Calculated properties

crystal & space group & case & method & remark & net spin magnetisation per cell [μ_B] & highest spin magnetic moment among all atomic sites [μ_B] \\
\hline
ordered Ge0.25Si0.75 & P3m1, #156 & V_Ge⁰ defect (site 1 of 3), periodic cell with 48 atoms & DFT (PBEsol) & doubtful & 0.161 & 0.027 \\